Formula & Space group & System & Method & Remark & Result \\
\hline
HfPtNi2 & P4/mmm & - & HSE06 & - & Debye temperature (elastic) 361.0 K \\
B7NP6 & I-4m2 & -2.4% uniaxial strain along [001] & r²SCAN & - & lowest zone-center optical phonon frequency (negative if imaginary) -135.2 cm^-1 \\
Al2PtNb & P4/mmm & -1.5% uniaxial strain along [001] & HISS & without LO-TO splitting & ω_max(Γ) 352 cm^-1 \\
Ca2P & Pnnm & - & r²SCAN & - & average volume per atom 32.1 Å³/atom \\
Sc2GeTe & R-3m & - & PBEsol & - & formation energy from the elements -1.07 eV/atom \\
GaNiTa & F-43m & - & B1WC & - & average volume per atom 15.1 Å³/atom \\
SnPbSi2CGe3 & Cm & - & HISS & - & calculated electronic band gap 0.00 eV \\
FrK4Br5 & Immm & +3.6% uniaxial strain along [010] & PET-MAD-S 1.6+D3(BJ) (machine-learned potential) & - & strain-induced change in total energy 4.926 meV atom⁻¹; uniaxial stress σ (positive in tension) 1.032 GPa \\